When CaLa2Ag3Au3 [P-62m] is calculated with r²SCAN+D4+SOC (remark: doubtful: it includes the strain energy of another functional's geometry), the energy of mixing ΔE$_{mix}$ (reference states: CaLa$_{2}$Ag$_{6}$ and CaLa$_{2}$Au$_{6}$, both in space group P6/mmm) is -33.87 meV/atom.
We ran r²SCAN on the neutral H interstitial in monoclinic Cd$_{8}$S$_{3}$Se$_{3}$Te$_{2}$ [Pm] (32-atom supercell, elemental reference states) (remark: doubtful: the cell, or its vacuum, may be too small for this result) and found that its formation energy E$_{f}$ is 1.8 eV.
We ran PBEsol on the (100) surface of Na2CdSiSe4 [I-4] (13.4 Å film) and found that its E$_{vac}$ − E$_{VBM}$ is 5.6 eV.
We ran r²SCANh on a Fe-for-Mn substitution in tetragonal MnSr$_{2}$S$_{2}$F$_{2}$ [P-4m2] (sublattice concentration 1/4) (remark: doubtful) and found that its theoretical largest eigenvalue gap in the neighborhood of the Fermi level is 2.039 eV.
When a neutral As-on-Rh antisite defect (4-fold site) in hexagonal Rh$_{6}$SrSbAs$_{3}$ [P-6m2] (33 atoms per supercell) is calculated with HSE06, the N(E) within ~0.4 eV of E$_{F}$ is 0.374 states/eV per atom.
When orthorhombic CdZn$_{2}$CuSc$_{3}$Si$_{2}$ [Amm2] is calculated with PBEsol, the E$_{form}$ is -0.6 eV atom⁻¹.
When Se substituting for P (site 1 of 2) in In4P2AsSb [I-4] (1 in 10) is calculated with HSE06, the theoretical largest eigenvalue gap in the neighborhood of the Fermi level is 0.576 eV and the theoretical HOMO-LUMO gap is 0.000 eV.
We ran r²SCAN+D3(BJ)-ATM on an In-for-Sn substitution in trigonal Sn$_{2}$Al$_{3}$ZnCa$_{3}$ [P31m] (sublattice concentration 1/12) and found that its substitutional energy is 0.5 eV.
We ran BEEF-vdW on monoclinic Zr$_{3}$ScY$_{2}$N$_{6}$ [C2/m] (remark: doubtful: it includes the strain energy of another functional's geometry) and found that its E$_{form}$ is -1.7 eV atom⁻¹.
We ran HSE06 on the (11-20) surface of NiAs-type NbS [P63/mmc] (8.1 Å film) and found that its work function φ is 3.9 eV.
When the (11-20) surface of rhombohedral RbCsO [R3m] (d$_{slab}$ = 8.2 Å) is calculated with LDA, the E$_{vac}$ − E$_{VBM}$ is 2.4 eV.
When the (001) surface of orthorhombic Sn$_{3}$Nb$_{2}$ [Cmce] (d$_{slab}$ = 10.6 Å) is calculated with HISS, the work function φ is 4.3 eV.
We ran r²SCAN on the neutral N interstitial in tetragonal ZnAgAu$_{2}$ [P4/mmm] (32-atom supercell, elemental reference states) and found that its formation energy E$_{f}$ is 2.8 eV.
When the (010) surface of orthorhombic Ag$_{3}$TeSe$_{4}$ [Pmn2$_{1}$] (d$_{slab}$ = 14.5 Å) is calculated with r²SCAN, the work function φ is 5.6 eV.
We ran SevenNet-0 (machine-learned potential) on the (110) surface of Co4Ga3Al [P4/mmm] (10.0 Å film) and found that its surface energy γ is 1.5 J m-2.
We ran SevenNet-l3i5 (machine-learned potential) on a neutral Ti-on-Mo antisite defect (site 2 of 3) in orthorhombic Mo$_{3}$TiTe$_{8}$ [Pmm2] (24-atom supercell, elemental reference states) (remark: doubtful: it includes the strain energy of another functional's geometry) and found that its formation energy E$_{f}$ is -0.9 eV.
We ran rVV10 on a sheet of PdF4 [Cmce] (1 layer) and found that its N(E) within ~0.2 eV of E$_{F}$ is 0.767 states/eV per atom.
When the (11-20) surface of trigonal Zn$_{2}$CdSe$_{2}$Te [P3m1] (d$_{slab}$ = 4.2 Å) is calculated with HISS+SOC, the theoretical band-gap energy is 3.4 eV.
When the (110) surface of orthorhombic Cd$_{2}$BeO$_{3}$ [Cmc2$_{1}$] (d$_{slab}$ = 10.0 Å) is calculated with HSE06, the surface energy γ is 1.8 J m-2.
When the (100) surface of CoSn4 [P4/nbm] (9.3 Å film) is calculated with LDA, the work function φ is 4.4 eV.
We ran MACE-MPA-0 (machine-learned potential) on Fe5CoPd2Ni2 [P4/mmm] and found that its C$_{44}$ is 101.7 GPa and its polycrystalline Poisson's ratio ν (Hill average) is 0.324.
When a neutral missing Si atom (next to 2 C) in tetragonal Si$_{2}$C [I-4m2] (54 atoms per supercell) is calculated with v2-sregTM, the N(E) within ~0.4 eV of E$_{F}$ is 0.117 states/eV per atom.
When a S-for-N substitution in rhombohedral AlLa$_{3}$N [R-3m] (sublattice concentration 1/7) is calculated with r²SCAN, the N(E) within ~0.4 eV of E$_{F}$ is 0.516 states/eV per atom.
We ran r²SCAN on In9GaSnPb [Pmm2] (remark: doubtful: it includes the strain energy of another functional's geometry) and found that its energy of mixing ΔE$_{mix}$ (reference states: In$_{9}$GaSn$_{2}$ and In$_{9}$GaPb$_{2}$, both in space group Pmmm) is 2.088 meV/atom.